bare Cu(110), reaction C5H14NSi* → CH2* + C4H12NSi* at a full inhibitor layer of (dimethylamino)trimethylsilane (bound by SiMe3(NMe2) → SiC5H14N* + ½ H2; 1.9 per nm²), 1.08 nm² cell
functional: optB88-vdW//r2SCAN+rVV10
remark: r2SCAN+rVV10 missed its lab check on layers' densities and losses; the saddle may be that of another motion
barrier height: 1.42 eV

clean TiN(100), reaction C2F3O2* + H2 → CF3COOH + H* at a full inhibitor layer of CF3COOH (bound by CF3COOH → C2O2F3* + ½ H2; 5.6 per nm²), 1.78 nm² supercell, gas pressure 10 Pa
functional: transition-state theory on rev-vdW-DF2//r2SCAN+rVV10
remark: r2SCAN+rVV10 missed its lab check on layers' densities and losses; a higher saddle may lie on the way
Arrhenius activation energy for reaction from the adsorbed state (250 °C): 1.68 eV
log10 k_fwd (k_fwd in s⁻¹, adsorbed reactant) at 250 °C: -7.3
log10(k_rev/s⁻¹) at 250 °C: 12.6
log10 of the reaction probability per surface collision at 250 °C: -22.1